| Compound | Space group | Functional | E_form [eV atom⁻¹] |
|---|---|---|---|
| Co5Al6 | P-3m1 | r²SCAN | -0.45 |
| strontium lanthanum tin oxide (SrLa9Sn2O18) | P-3 | HSE | -3.13 |